First-principles data

compound, symmetry, case, functional, result
FeMnSi, P-62m, "Al incorporated on the Fe sublattice (AlFe), doped with 11.1% aluminum", HISS, density of states within about 0.4 eV of the Fermi energy 0.230 states/eV per atom; spin polarization around the Fermi energy -2.31 %; cell spin magnetic moment 46.25 μB; largest local spin magnetic moment μ_spin 3.720 μB
S2Te3Y6Zn, C2/m, -, DFT (LDA), density of states within about 0.4 eV of the Fermi energy 0.450 states/eV per atom
NbSbTa2, P42/mmc, "Mo incorporated on the Nb sublattice (MoNb), 1/8 substitution", DFT-PBEsol, density of states within about 0.4 eV of the Fermi energy 0.477 states/eV per atom
HfTa2SnSe8, P2/m, "neutral Ta interstitial, 36-atom cell", r2SCAN-L, density of states within about 0.4 eV of the Fermi energy 0.298 states/eV per atom
AgCo4Hf, F-43m, -, HSE12s, density of states within about 0.4 eV of the Fermi energy 0.300 states/eV per atom; spin polarization around the Fermi energy 13.03 %; largest local spin magnetic moment μ_spin 2.106 μB
HfSnS2Te2, P3m1, "neutral S vacancy (next to 3 Hf), 24-atom cell", DFT (LDA), density of states within about 0.4 eV of the Fermi energy 0.446 states/eV per atom
Ge2Si8TaW4, I4/mmm, -, DFT-r2SCAN, density of states within about 0.4 eV of the Fermi energy 0.168 states/eV per atom
La3NiPt2Zn3, P-62m, "neutral antisite Pt on the Zn sublattice (PtZn), 27-atom host supercell", mBEEF, density of states within about 0.4 eV of the Fermi energy 0.621 states/eV per atom